According to scalar-relativistic r2SCAN, a two-atom system of uncharged He and Ba in free space (best candidate found for the electronic ground state) has a highest occupied orbital energy (2.4 Å apart) of -3.00 eV, a highest occupied orbital energy (2.6 Å apart) of -3.03 eV, a highest occupied orbital energy (2.8 Å apart) of -3.06 eV, a highest occupied orbital energy (3 Å apart) of -3.09 eV, a highest occupied orbital energy (3.25 Å apart) of -3.11 eV and a highest occupied orbital energy (3.5 Å apart) of -3.12 eV. According to scalar-relativistic r2SCAN, a two-atom system of uncharged Mg and Xe in free space (best candidate found for the electronic ground state) has a highest occupied orbital energy (1.8 Å apart) of -3.33 eV, a highest occupied orbital energy (2 Å apart) of -3.38 eV, a highest occupied orbital energy (2.2 Å apart) of -3.48 eV, a highest occupied orbital energy (2.4 Å apart) of -3.64 eV, a highest occupied orbital energy (2.6 Å apart) of -3.83 eV and a highest occupied orbital energy (2.8 Å apart) of -4.02 eV. According to scalar-relativistic r2SCAN, a two-atom system of uncharged Br and Sr in free space (best candidate found for the electronic ground state) has a highest occupied orbital energy (0.7 Å apart) of -3.39 eV, a highest occupied orbital energy (0.8 Å apart) of -2.79 eV, a highest occupied orbital energy (0.9 Å apart) of -2.22 eV, a highest occupied orbital energy (1 Å apart) of -3.07 eV, a highest occupied orbital energy (1.1 Å apart) of -3.18 eV and a highest occupied orbital energy (1.2 Å apart) of -2.50 eV. According to scalar-relativistic r2SCAN, an isolated pair of neutral Ne and Cd atoms (lowest electronic state found) has a highest occupied orbital energy (1.1 Å apart) of -2.88 eV, a highest occupied orbital energy (1.2 Å apart) of -3.37 eV, a highest occupied orbital energy (1.3 Å apart) of -3.80 eV, a highest occupied orbital energy (1.4 Å apart) of -4.13 eV, a highest occupied orbital energy (1.5 Å apart) of -4.39 eV and a highest occupied orbital energy (1.6 Å apart) of -4.60 eV. At the scalar-relativistic r2SCAN level, a two-atom system of uncharged I and Tl in free space (best candidate found for the electronic ground state) shows a highest occupied orbital energy (0.4 Å apart) of -4.69 eV, a highest occupied orbital energy (0.45 Å apart) of -4.40 eV, a highest occupied orbital energy (0.5 Å apart) of -4.07 eV, a highest occupied orbital energy (0.6 Å apart) of -4.04 eV, a highest occupied orbital energy (0.7 Å apart) of -2.23 eV and a highest occupied orbital energy (0.8 Å apart) of -2.66 eV. At the scalar-relativistic r2SCAN level, a two-atom system of uncharged Zn and Hg in free space (best candidate found for the electronic ground state) shows a highest occupied orbital energy (0.35 Å apart) of -3.60 eV, a highest occupied orbital energy (0.4 Å apart) of -3.97 eV, a highest occupied orbital energy (0.45 Å apart) of -4.48 eV, a highest occupied orbital energy (0.5 Å apart) of -4.11 eV, a highest occupied orbital energy (0.6 Å apart) of -4.18 eV and a highest occupied orbital energy (0.7 Å apart) of -4.74 eV. At the scalar-relativistic r2SCAN level, a two-atom system of uncharged Sr and Lu in free space (best candidate found for the electronic ground state) shows a highest occupied orbital energy (0.8 Å apart) of -3.60 eV, a highest occupied orbital energy (0.9 Å apart) of -3.41 eV, a highest occupied orbital energy (1 Å apart) of -4.05 eV, a highest occupied orbital energy (1.1 Å apart) of -4.04 eV, a highest occupied orbital energy (1.2 Å apart) of -3.03 eV and a highest occupied orbital energy (1.3 Å apart) of -3.17 eV. According to scalar-relativistic r2SCAN, an isolated pair of neutral Na and Sr atoms (lowest electronic state found) has a highest occupied orbital energy (1.1 Å apart) of -2.64 eV, a highest occupied orbital energy (1.2 Å apart) of -2.26 eV, a highest occupied orbital energy (1.3 Å apart) of -2.02 eV, a highest occupied orbital energy (1.4 Å apart) of -2.37 eV, a highest occupied orbital energy (1.5 Å apart) of -2.36 eV and a highest occupied orbital energy (1.6 Å apart) of -2.39 eV. At the scalar-relativistic r2SCAN level, a two-atom system of uncharged P and Nb in free space (best candidate found for the electronic ground state) shows a highest occupied orbital energy (1.8 Å apart) of -4.59 eV and a highest occupied orbital energy (2 Å apart) of -4.85 eV. According to scalar-relativistic r2SCAN, a two-atom system of uncharged Co and Lu in free space (best candidate found for the electronic ground state) has a highest occupied orbital energy (0.7 Å apart) of -2.85 eV, a highest occupied orbital energy (0.8 Å apart) of -3.13 eV, a highest occupied orbital energy (0.9 Å apart) of -3.24 eV, a highest occupied orbital energy (1 Å apart) of -3.30 eV, a highest occupied orbital energy (1.1 Å apart) of -3.37 eV and a highest occupied orbital energy (1.2 Å apart) of -3.45 eV. According to scalar-relativistic r2SCAN, a two-atom system of uncharged C and As in free space (best candidate found for the electronic ground state) has a highest occupied orbital energy (0.9 Å apart) of -3.80 eV, a highest occupied orbital energy (1 Å apart) of -5.23 eV, a highest occupied orbital energy (1.1 Å apart) of -6.31 eV, a highest occupied orbital energy (1.2 Å apart) of -7.00 eV, a highest occupied orbital energy (1.3 Å apart) of -7.46 eV and a highest occupied orbital energy (1.4 Å apart) of -7.77 eV. According to scalar-relativistic r2SCAN, a free pair of neutral germanium atoms (best candidate found for the electronic ground state) has a highest occupied orbital energy (0.6 Å apart) of -2.37 eV, a highest occupied orbital energy (0.7 Å apart) of -2.22 eV, a highest occupied orbital energy (0.8 Å apart) of -7.35 eV, a highest occupied orbital energy (0.9 Å apart) of -7.81 eV, a highest occupied orbital energy (1 Å apart) of -7.85 eV and a highest occupied orbital energy (1.1 Å apart) of -7.47 eV. At the scalar-relativistic r2SCAN level, a two-atom system of uncharged Se and Sb in free space (best candidate found for the electronic ground state) shows a highest occupied orbital energy (2.2 Å apart) of -4.49 eV. At the scalar-relativistic r2SCAN level, a two-atom system of uncharged Na and Cl in free space (best candidate found for the electronic ground state) shows a highest occupied orbital energy (0.4 Å apart) of -4.60 eV, a highest occupied orbital energy (0.45 Å apart) of -4.30 eV, a highest occupied orbital energy (0.5 Å apart) of -4.91 eV, a highest occupied orbital energy (0.6 Å apart) of -5.05 eV, a highest occupied orbital energy (0.7 Å apart) of -5.00 eV and a highest occupied orbital energy (0.8 Å apart) of -4.80 eV. According to scalar-relativistic r2SCAN, an isolated pair of neutral P and Co atoms (lowest electronic state found) has a highest occupied orbital energy (1.8 Å apart) of -5.12 eV and a highest occupied orbital energy (2 Å apart) of -5.19 eV. According to scalar-relativistic r2SCAN, a two-atom system of uncharged S and Ba in free space (best candidate found for the electronic ground state) has a highest occupied orbital energy (2 Å apart) of -3.45 eV and a highest occupied orbital energy (2.2 Å apart) of -3.79 eV. At the scalar-relativistic r2SCAN level, an isolated pair of neutral O and Ba atoms (lowest electronic state found) shows a highest occupied orbital energy (0.2 Å apart) of -2.82 eV, a highest occupied orbital energy (0.25 Å apart) of -2.05 eV, a highest occupied orbital energy (0.3 Å apart) of -3.59 eV, a highest occupied orbital energy (0.35 Å apart) of -1.03 eV, a highest occupied orbital energy (0.4 Å apart) of -2.41 eV and a highest occupied orbital energy (0.45 Å apart) of -2.30 eV. At the scalar-relativistic r2SCAN level, a two-atom system of uncharged P and Sb in free space (best candidate found for the electronic ground state) shows a highest occupied orbital energy (0.7 Å apart) of -3.24 eV, a highest occupied orbital energy (0.8 Å apart) of -3.15 eV, a highest occupied orbital energy (0.9 Å apart) of -3.34 eV, a highest occupied orbital energy (1 Å apart) of -3.58 eV, a highest occupied orbital energy (1.1 Å apart) of -3.86 eV and a highest occupied orbital energy (1.2 Å apart) of -4.20 eV. According to scalar-relativistic r2SCAN, a two-atom system of uncharged Li and Ga in free space (best candidate found for the electronic ground state) has a highest occupied orbital energy (0.7 Å apart) of -5.53 eV, a highest occupied orbital energy (0.8 Å apart) of -5.29 eV, a highest occupied orbital energy (0.9 Å apart) of -5.09 eV, a highest occupied orbital energy (1 Å apart) of -4.89 eV, a highest occupied orbital energy (1.1 Å apart) of -4.68 eV and a highest occupied orbital energy (1.2 Å apart) of -4.47 eV. At the scalar-relativistic r2SCAN level, a two-atom system of uncharged K and Br in free space (best candidate found for the electronic ground state) shows a highest occupied orbital energy (1.8 Å apart) of -3.65 eV, a highest occupied orbital energy (2 Å apart) of -4.52 eV, a highest occupied orbital energy (2.2 Å apart) of -5.04 eV and a highest occupied orbital energy (2.4 Å apart) of -5.25 eV. At the scalar-relativistic r2SCAN level, an isolated pair of neutral B and Ni atoms (lowest electronic state found) shows a highest occupied orbital energy (0.1 Å apart) of -5.67 eV, a highest occupied orbital energy (0.125 Å apart) of -5.59 eV, a highest occupied orbital energy (0.15 Å apart) of -5.49 eV, a highest occupied orbital energy (0.2 Å apart) of -5.22 eV, a highest occupied orbital energy (0.25 Å apart) of -5.03 eV and a highest occupied orbital energy (0.3 Å apart) of -4.95 eV. At the scalar-relativistic r2SCAN level, a two-atom system of uncharged Y and I in free space (best candidate found for the electronic ground state) shows a highest occupied orbital energy (1.4 Å apart) of -3.34 eV, a highest occupied orbital energy (1.5 Å apart) of -3.03 eV, a highest occupied orbital energy (1.6 Å apart) of -3.47 eV, a highest occupied orbital energy (1.8 Å apart) of -3.58 eV, a highest occupied orbital energy (2 Å apart) of -3.60 eV and a highest occupied orbital energy (2.2 Å apart) of -3.72 eV. According to scalar-relativistic r2SCAN, a two-atom system of uncharged Fe and Ba in free space (best candidate found for the electronic ground state) has a highest occupied orbital energy (1.3 Å apart) of -3.54 eV, a highest occupied orbital energy (1.4 Å apart) of -2.89 eV, a highest occupied orbital energy (1.5 Å apart) of -2.44 eV, a highest occupied orbital energy (1.6 Å apart) of -2.13 eV, a highest occupied orbital energy (1.8 Å apart) of -2.94 eV and a highest occupied orbital energy (2 Å apart) of -2.92 eV. According to scalar-relativistic r2SCAN, an isolated pair of neutral Sb and Os atoms (lowest electronic state found) has a highest occupied orbital energy (1.5 Å apart) of -4.70 eV, a highest occupied orbital energy (1.6 Å apart) of -5.11 eV, a highest occupied orbital energy (1.8 Å apart) of -4.97 eV, a highest occupied orbital energy (2 Å apart) of -4.73 eV and a highest occupied orbital energy (2.2 Å apart) of -4.60 eV. At the scalar-relativistic r2SCAN level, a two-atom system of uncharged Cr and Co in free space (best candidate found for the electronic ground state) shows a highest occupied orbital energy (0.2 Å apart) of -5.07 eV, a highest occupied orbital energy (0.25 Å apart) of -4.54 eV, a highest occupied orbital energy (0.3 Å apart) of -3.94 eV, a highest occupied orbital energy (0.35 Å apart) of -4.48 eV, a highest occupied orbital energy (0.4 Å apart) of -5.05 eV and a highest occupied orbital energy (0.45 Å apart) of -4.82 eV. At the scalar-relativistic r2SCAN level, a two-atom system of uncharged K and I in free space (best candidate found for the electronic ground state) shows a highest occupied orbital energy (2 Å apart) of -3.94 eV, a highest occupied orbital energy (2.2 Å apart) of -4.55 eV, a highest occupied orbital energy (2.4 Å apart) of -4.93 eV and a highest occupied orbital energy (2.6 Å apart) of -5.10 eV. At the scalar-relativistic r2SCAN level, a free pair of neutral osmium atoms (best candidate found for the electronic ground state) shows a highest occupied orbital energy (1 Å apart) of -4.32 eV, a highest occupied orbital energy (1.1 Å apart) of -4.46 eV, a highest occupied orbital energy (1.2 Å apart) of -4.17 eV, a highest occupied orbital energy (1.3 Å apart) of -3.05 eV, a highest occupied orbital energy (1.4 Å apart) of -3.24 eV and a highest occupied orbital energy (1.5 Å apart) of -3.40 eV. According to scalar-relativistic r2SCAN, a two-atom system of uncharged Sb and Te in free space (best candidate found for the electronic ground state) has a highest occupied orbital energy (0.8 Å apart) of -3.23 eV, a highest occupied orbital energy (0.9 Å apart) of -2.12 eV, a highest occupied orbital energy (1 Å apart) of -2.23 eV, a highest occupied orbital energy (1.1 Å apart) of -2.43 eV, a highest occupied orbital energy (1.2 Å apart) of -2.63 eV and a highest occupied orbital energy (1.3 Å apart) of -2.81 eV. At the scalar-relativistic r2SCAN level, an isolated pair of neutral Cs and Hg atoms (lowest electronic state found) shows a highest occupied orbital energy (0.9 Å apart) of -2.37 eV, a highest occupied orbital energy (1 Å apart) of -2.07 eV, a highest occupied orbital energy (1.1 Å apart) of -2.24 eV, a highest occupied orbital energy (1.2 Å apart) of -2.37 eV, a highest occupied orbital energy (1.3 Å apart) of -2.44 eV and a highest occupied orbital energy (1.4 Å apart) of -2.47 eV. According to scalar-relativistic r2SCAN, a two-atom system of uncharged Be and Ba in free space (best candidate found for the electronic ground state) has a highest occupied orbital energy (1.5 Å apart) of -3.18 eV, a highest occupied orbital energy (1.6 Å apart) of -3.17 eV, a highest occupied orbital energy (1.8 Å apart) of -3.12 eV, a highest occupied orbital energy (2 Å apart) of -3.20 eV, a highest occupied orbital energy (2.2 Å apart) of -2.95 eV and a highest occupied orbital energy (2.4 Å apart) of -2.62 eV. At the scalar-relativistic r2SCAN level, a two-atom system of uncharged Be and Y in free space (best candidate found for the electronic ground state) shows a highest occupied orbital energy (1.4 Å apart) of -4.15 eV, a highest occupied orbital energy (1.5 Å apart) of -4.03 eV, a highest occupied orbital energy (1.6 Å apart) of -3.76 eV, a highest occupied orbital energy (1.8 Å apart) of -3.11 eV, a highest occupied orbital energy (2 Å apart) of -3.52 eV and a highest occupied orbital energy (2.2 Å apart) of -3.65 eV. At the scalar-relativistic r2SCAN level, a two-atom system of uncharged Cl and Zr in free space (best candidate found for the electronic ground state) shows a highest occupied orbital energy (1.2 Å apart) of -3.55 eV, a highest occupied orbital energy (1.3 Å apart) of -3.04 eV, a highest occupied orbital energy (1.4 Å apart) of -3.62 eV, a highest occupied orbital energy (1.5 Å apart) of -3.58 eV, a highest occupied orbital energy (1.6 Å apart) of -3.61 eV and a highest occupied orbital energy (1.8 Å apart) of -3.70 eV.